DFT results

DFT-PBEsol predicts that the (001) surface of Pd4Al in P213 (9.9 Å film) has a theoretical energy gap of 0.00 eV.
r2SCAN+D3(BJ) gives a sheet of Ac2SiBr2 in P-3m1 (3 layers) a CBM depth below vacuum of 4.07 eV.
DFT (r2SCAN) gives a neutral Cd-on-Zn antisite in Cd3ZnS2Se2 in No. 35 (32-site supercell, all Δμ = 0 relative to the elemental phases) a defect formation enthalpy ΔH_f of 0.21 eV.
HSE06+D3(BJ) predicts that GaS in No. 38 has a theoretical energy gap of 2.38 eV. Experimentally, GaS (β) has a band gap of 2.5 eV (indirect).
optB88-vdW predicts that the (101) surface of Sc5RhAg4 in P4/mmm (13.0 Å film) has an average DOS within approximately ±0.2 eV of the Fermi level of 0.966 states/eV per atom.
DFT (LDA) predicts that Pb substituting for Sn in YZnSn in P63/mmc (1 in 12) has an average DOS within approximately ±0.4 eV of the Fermi level of 0.206 states/eV per atom.
sX-LDA predicts that monoclinic HfO2 (100) (10.0 Å thick film) has an IP of 8.59 eV.
DFT-PBEsol gives NaSc15C12 in No. 146 a lattice constant a of 10.09 Å and a unit-cell parameter c of 12.36 Å.
DFT-PBEsol predicts that the (100) surface of MgZn2S2Se in Imm2 (11.7 Å film) has a CBM depth below vacuum of 3.66 eV.
DFT (LDA) predicts that the (110) surface of Ir4PtAl5 in P4/mmm (6.2 Å film) (remark: doubtful: it includes the strain energy of another functional's geometry) has a surface energy γ of 2.57 J m⁻².
PET-OMAD-S (machine-learned potential) predicts that Zr substituting for Ta in TiTaNbRh in F-43m (1 in 8) has an energy of substitution of 0.08 eV.
DFT (r2SCAN) gives Ge substituting for Ga in YPdGa2 in Cmcm (1 in 16) an average DOS within approximately ±0.4 eV of the Fermi level of 0.355 states/eV per atom.
optB88-vdW predicts that Sc4AuSe3 in No. 13 has an average DOS within approximately ±0.4 eV of the Fermi level of 0.582 states/eV per atom.
BEEF-vdW predicts that Zn3TlInSe6 in No. 146 has an E_f of -0.53 eV per atom.
hybrid DFT (HSE06) gives the (10-10) surface of WCoGe in P-62m (5.2 Å film) (remark: doubtful: it includes the strain energy of another functional's geometry) a surface energy γ of 2.07 J m⁻².
DFT (LDA) gives Au substituting for Ni in Y2PtNiC in P4/mmm (1 in 6) (remark: doubtful: it includes the strain energy of another functional's geometry) an energy of substitution of 1.04 eV.
BEEF-vdW predicts that Cl substituting for O (1-fold site) in SeO2 in P212121 (1 in 16) has a M_tot per cell of 1 Bohr magnetons and a highest spin magnetic moment among all atomic sites of 0.388 Bohr magnetons.
hybrid DFT (HSE06) gives the neutral Cr self-interstitial in K3CrH6 in No. 225 (40-site supercell, all Δμ = 0 relative to the elemental phases) (remark: doubtful: it includes the strain energy of another functional's geometry) a defect formation enthalpy ΔH_f of 2.96 eV.
r2SCAN+D3(BJ) predicts that LiYI2Br2 in No. 10 has an alloy formation enthalpy from the P2/m parent compounds LiYI4 and LiYBr4 of 2.933 meV atom⁻¹.
WC predicts that a Bi-for-Sn substitution in a sheet of ordered Sn0.5Ge0.5Se2 (1 in every 4 substituted) has a workfunction of 5.87 eV.
r2SCAN+SOC predicts that a Pt-for-Au substitution in Ca4AuAg2In in No. 166 (1 in every 4 substituted) has an average DOS within approximately ±0.4 eV of the Fermi level of 0.540 states/eV per atom.
DFT-PBEsol gives Ti2Ru (110) in No. 63 (8.9 Å thick film) a workfunction of 3.71 eV.
DFT (r2SCAN) predicts that a neutral missing Pd atom in CsCl-type YbPd (periodic cell with 32 atoms) has a mean outward NN displacement Δr around the defect of 0.009 Å and a greatest distance moved by any host atom of 0.011 Å.
HSE12s predicts that CoPdNi2 (110) in No. 123 (3.6 Å thick film) (remark: doubtful: the cells may be in different spin or electronic states, so their differences needn't come from the stated change) has a workfunction of 4.46 eV.
r2SCAN+SOC predicts that YScPt (10-10) in No. 189 (6.1 Å thick film) has a workfunction of 2.96 eV.
DFT (r2SCAN) predicts that a neutral missing Ta atom (site 2 of 2) in MgTa3B8 in No. 191 (48-site supercell, all Δμ = 0 relative to the elemental phases) (remark: doubtful) has a defect formation enthalpy ΔH_f of 2.21 eV.
vdW-DF3-opt1 predicts that a Hf-for-Rh substitution in RhSn2 in No. 140 (1 in every 8 substituted) has an average DOS within approximately ±0.4 eV of the Fermi level of 0.430 states/eV per atom.
hybrid DFT (HSE06) predicts that a (100) film of ScMnSi (≈8-Å-thick layer with the outermost Mn substituted by Fe, indices in the ordered crystal's lattice basis) (remark: doubtful) has a workfunction of 3.56 eV.
DFT-PBEsol gives a Mo-for-Nb substitution in FeNbGe2 in No. 129 (1 in every 8 substituted) an energy of substitution of 0.98 eV.
vdW-DF-cx predicts that W7Ni6 (10-11) in No. 166 (12.2 Å thick film) has a workfunction of 4.20 eV.
hybrid DFT (HSE06) gives Sr2MnFeO6 in No. 123 an average DOS within approximately ±0.4 eV of the Fermi level of 0.061 states/eV per atom, a spin polarization around the Fermi energy of 87.98 % and a highest spin magnetic moment among all atomic sites of 3.585 Bohr magnetons.
DFT-PBEsol gives ErFe2Si2 (100) in No. 139 (7.8 Å thick film) a theoretical energy gap of 0.00 eV.